{"compound": "W₂MoS₆", "space_group": "No. 156", "method": "r2SCAN + SOC", "remark": "The undoped crystal's own electrons and holes change the coefficient by 10 μV/K or more up to 10¹⁸ per cm³ at 900 K, and the second set's often at heavier doping and lower temperature too. Those values hang on the gap, and on giving electrons and holes the same relaxation time. r2SCAN usually makes a gap too narrow. HSE06 gives these bands a gap of 1.35 eV", "c-axis Seebeck coefficient αc (undoped, T = 600 K) [μV/K]": 348}
{"compound": "Rb₄NpO₆", "space_group": "No. 167", "method": "hybrid DFT (HSE06)", "highest O on-site moment magnitude within atom-centered spheres [μB]": 0.15}
{"compound": "Zr₃CoP₂", "space_group": "No. 11", "method": "DFT (r2SCAN)", "energy above the ground-state hull [meV/atom]": 0.0, "cohesive energy [eV/atom]": 5.95, "density of states at the Fermi level [per eV per atom]": 0.46, "bare Sommerfeld coefficient [mJ/(mol K²)]": 6.42, "mass per unit volume [g/cm³]": 6.53}
{"compound": "a-Ti₀.₇Si₀.₃O₂/WS₂ monolayer", "method": "r2SCAN with hybrid band edges", "remark": "a learned potential made the glass; this method failed its lab check", "electron injection barrier [eV]": 0.658}
{"compound": "ordered CdSnSb₀.₅As₁.₅", "space_group": "No. 5", "method": "GW (G₀W₀@HSE06)", "computed VBM–CBM gap [eV]": 0.22}
{"compound": "Ba₄CaAg", "space_group": "No. 123", "method": "DFT (r2SCAN)", "n(Ba 5p) per atom summed over filled states": 6.0, "occupied Ba 5p band center relative to the Fermi level [eV]": -14.62, "n(Ag 4d) per atom summed over filled states": 9.9, "occupied Ag 4d band center relative to the Fermi level [eV]": -4.82}
{"compound": "film of TiSb₂(112) on SiC(111)B (F4̄3m)", "method": "r2SCAN+rVV10 with HSE06 band edges", "remark": "this method failed a lab check: a barrier's change between two metals on one substrate", "n-type SBH [eV]": 0.88, "p-type SBH [eV]": 1.35}
{"compound": "CaSiN₂", "space_group": "No. 122", "method": "DFT (r2SCAN)", "electron-polaron mass m_pol [m_e]": 2.9}
{"compound": "La₃IrAl₃Si₂", "space_group": "No. 189", "method": "DFT (r2SCAN)", "quadrupole asymmetry parameter for lanthanum": 0.25, "main component Vzz of the EFG tensor at Ir [×10²¹ V/m²]": 0.91, "quadrupole asymmetry parameter for iridium": 0.00}
{"compound": "Ba3MgTa2O9", "space_group": "P-3m1", "system": "La on Ba's site, site 1a at 0 0 0, in the growth that favours it most", "method": "r2SCAN with HSE06 band edges", "remark": "further charges may be stable", "formation energy for EF in the middle of the band gap [eV]": -1.32}
{"compound": "Zr3IrZn2", "space_group": "P-3m1", "system": "193Ir Mössbauer spectrum", "method": "DFT (r2SCAN)", "ΔEQ(Ir) [mm/s]": 0.45, "main component Vzz of the EFG tensor at Ir [×10²¹ V/m²]": 2.95, "quadrupole asymmetry parameter for iridium": 0.00}
{"compound": "ordered Cs₀.₅Li₁.₅NpS₃", "space_group": "No. 12", "method": "r2SCAN+rVV10 shifted to the HSE06 gap", "refractive index at 19° from [001] at a wavelength of 589 nm": 2.22, "n(589 nm) at 25° from the a axis": 2.49, "nb(589 nm)": 2.75}